DFT results

According to DFT (PBEsol), KRbCd2Co2Cl12 (C2) (remark: doubtful) has an effective mass of electrons of 6.36 m_e.
At the PET-MAD-S 1.6 (machine-learned potential) level, Ta3Zn (Pm-3n) shows a formation energy of 0.02 eV atom⁻¹.
According to HSE06 hybrid DFT, ZrFeSi (P4/nmm) (on the lattice of LuFeSi) has a c33 of 159.2 GPa, a c44 of 64.45 GPa, a Poisson's ratio (Hill) of 0.177, a polycrystalline longitudinal sound velocity of 5.908 km/s, a speed of sound (shear waves, polycrystal) of 3.702 km/s and a ΘD (elastic) of 475.8 K.
At the rVV10 level, CS2 (P42/mnm) (remark: doubtful) shows a hole effective mass (harmonic mean over directions) of 1.033 m_e.
At the vdW-DF-C09 level, Mg2Pb4I11Br (Pm) shows an effective mass of electrons of 0.29 m_e.
At the optPBE-vdW level, LiTiIrSn (F-43m) shows a c44 of 88.55 GPa, a Poisson's ratio (Hill) of 0.303, a polycrystalline longitudinal sound velocity of 4.844 km/s, a speed of sound (shear waves, polycrystal) of 2.573 km/s and a ΘD (elastic) of 340.9 K.
At the DFT (PBEsol) level, Y2Cu3RhB4C2 (C222) shows a density of states within about 0.4 eV of the Fermi energy of 0.376 states/eV per atom.
At the HISS level, Nb3VRh4 (I4/mmm) shows a calculated bandgap energy of 0.00 eV.